First-principles data

1. cleavage of the Si–O bond by aqueous F⁻ in the Si(OSiH3)2F-OSiH3 cluster model of SiO2, 3 further explicit waters, etchant at 1 mol/L, associative path: LC-ωPBE-D3(BJ)/SMD//B3LYP-D4 (remark: this method missed its lab check) ΔG‡(25 °C, largest rise from reactants or any earlier minimum) 81.4 kJ mol⁻¹, log10 of the pseudo-first-order Eyring rate constant per bond in s⁻¹ at 25 °C and 1 mol/L etchant -1.5
2. B(OH)2-OSi(OH)3 + H3PO4 reaction in water (B–O cleavage, borosilicate glass cluster model), 2 further explicit waters, etchant at 1 mol/L, an alternative to the lowest path found, associative path: ωB97M-V/C-PCM//B3LYP-D4 (remark: this method missed its lab check) ΔG‡(25 °C, largest rise from reactants or any earlier minimum) 58.6 kJ mol⁻¹
3. aqueous cleavage of the Si-Cl bond of Si(OSiH3)(OH)2-Cl (a cluster model of SiO2 with leftover Cl) by water, 3 further explicit waters, in pure water, direct path with no adduct: PBE0-D3(BJ)/SMD//B3LYP-D4 (remark: this method missed its lab check) ΔG‡(25 °C, largest rise from reactants or any earlier minimum) 43.9 kJ mol⁻¹, log10 of the Eyring rate constant per bond (s⁻¹) in pure water at 25 °C 5.1
4. Si–Si bond rupture in aqueous medium with OH⁻ as the etching species (silicon represented by the cluster Si(SiH3)2F–SiH3), 3 further explicit waters, etchant at 1 mol/L, associative path: r2SCAN-D4/SMD//B3LYP-D4 (remark: this method missed its lab check; rough, as its top isn't a saddle) ΔG‡(25 °C, largest rise from reactants or any earlier minimum) 24.0 kJ mol⁻¹, log10 of the pseudo-first-order Eyring rate constant per bond in s⁻¹ at 25 °C and 1 mol/L etchant 8.6